DFT results

r2SCAN with spin–orbit coupling gives hole carriers in TaN (tantalum(III) nitride) in I4_1md, no. 109 (remark: The undoped crystal's own electrons and holes change the coefficient by 10 μV/K or more up to 10¹⁸ per cm³ at 600 K and up to 10¹⁹ at 900 K, and the second set's often at heavier doping and lower temperature too. Those values hang on the gap, and on giving electrons and holes the same relaxation time. r2SCAN usually makes a gap too narrow. HSE06 gives these bands a gap of 0.75 eV) a maximum S²σ/τ at 300 K of 8.3 ×10¹⁰ W/(m K² s), a maximum S²σ/τ at 600 K of 31 ×10¹⁰ W/(m K² s) and a maximum S²σ/τ at 900 K of 59 ×10¹⁰ W/(m K² s).
r2SCAN+U gives ZnNiP4O12 in C2/c, no. 15 (remark: without LO-TO splitting) a highest phonon wavenumber at q = 0 (without LO–TO splitting) of 1339 cm⁻¹.
r2SCAN with spin–orbit coupling predicts that mobile electrons in Ca2GaAlO5 in Ima2, no. 46 has a maximum S²σ/τ at 300 K of 2.8 ×10¹⁰ W/(m K² s), a maximum S²σ/τ at 600 K of 7.5 ×10¹⁰ W/(m K² s) and a maximum S²σ/τ at 900 K of 13 ×10¹⁰ W/(m K² s).
r2SCAN gives 6H-perovskite Ba3YRu2O9 an averaged Ba self-IFC of 77 N/m, an averaged Y self-IFC of 259 N/m, an averaged Ru self-IFC of 562 N/m and an averaged O self-IFC of 169 N/m.
r2SCAN with spin–orbit coupling predicts that holes in Cu2InGaSe4 in I-42m (remark: The undoped crystal's own electrons and holes change the coefficient by 10 μV/K or more up to 10¹⁹ per cm³ at 300 K, up to 10¹⁹ at 600 K and up to 10²⁰ at 900 K, and the second set's often at heavier doping and lower temperature too. Those values, of which some even have their sign reversed, hang on the gap, and on giving electrons and holes the same relaxation time. r2SCAN usually makes a gap too narrow. HSE06 gives these bands a gap of 0.78 eV) has a max. power factor/τ (Seebeck magnitude ≥ 100 μV/K, T = 300 K) of 12 ×10¹⁰ W/(m K² s).
r2SCAN predicts that AgAuP3 in C2/m, no. 12 (remark: By 300 K the gap moves by over half of itself, which is too much for a theory of second order) has a valence band edge slope dE_v/dT at 300 K with fixed lattice parameters of -0.22 meV/K, a VBM ZPR (fixed lattice) of -5 meV and a phonon-induced shift of the valence band top at T = 300 K in a fixed cell of -63 meV.
HSE06 with spin–orbit coupling predicts that mobile electrons in brannerite cadmium metavanadate has a thermopower S with 1e+18 carriers/cm³ at 300 K of -722 μV K⁻¹, a thermopower S with 1e+19 carriers/cm³ at 300 K of -524 μV K⁻¹, a thermopower S with 1e+20 carriers/cm³ at 300 K of -328 μV K⁻¹ and a thermopower S with 1e+21 carriers/cm³ at 300 K of -149 μV K⁻¹.
r2SCAN with spin–orbit coupling predicts that hole carriers in MgZnTe2 in I-42d, no. 122 has a maximum S²σ/τ at 300 K of 6.8 ×10¹⁰ W/(m K² s), a maximum S²σ/τ at 600 K of 20 ×10¹⁰ W/(m K² s) and a maximum S²σ/τ at 900 K of 36 ×10¹⁰ W/(m K² s).
r2SCAN+U predicts that Rb2KNi2F7 in I4/mmm, no. 139 (T = 300 K) has a median velocity of phonons carrying heat along the worst-conducting direction of 1.8 km s⁻¹ and a median phonon scattering time for heat-carrying modes in the direction of poorest heat conduction of 17 ps.
r2SCAN with spin–orbit coupling predicts that mobile electrons in beta-quartz-type beryllium difluoride has a thermopower S with 1e+18 carriers/cm³ at 300 K of -442 μV K⁻¹, a thermopower S with 1e+19 carriers/cm³ at 300 K of -249 μV K⁻¹ and a thermopower S with 1e+20 carriers/cm³ at 300 K of -89 μV K⁻¹.
HSE06 with spin–orbit coupling gives hole carriers in beta-tellurium(IV) oxide a thermopower S with 1e+18 carriers/cm³ at 600 K of 678 μV K⁻¹, a thermopower S with 1e+19 carriers/cm³ at 600 K of 480 μV K⁻¹, a thermopower S with 1e+20 carriers/cm³ at 600 K of 292 μV K⁻¹ and a thermopower S with 1e+21 carriers/cm³ at 600 K of 141 μV K⁻¹.
r2SCAN predicts that Ag2HgSiS4 in Pmn21 has an rms vibrational amplitude of Si in the a direction at 298 K of 0.105 angstrom, a root-mean-square displacement of silicon atoms along b at 298 K of 0.110 angstrom, an rms thermal displacement of Si atoms parallel to c at 298 K of 0.108 angstrom, an rms vibrational amplitude of S in the a direction at 298 K of 0.137 angstrom, a root-mean-square displacement of sulfur atoms along b at 298 K of 0.133 angstrom and an rms thermal displacement of S atoms parallel to c at 298 K of 0.130 angstrom.